Rb2PtCl6 (Fm-3m) by r2SCAN+rVV10 => volumetric mass density 4.06 g/cc, E_hull (compound itself excluded from the hull) -184 meV/atom, cohesive energy (E_coh) 3.29 eV/atom; vs lab value: density = 3.94 g/cm³ (cubic, 291 K)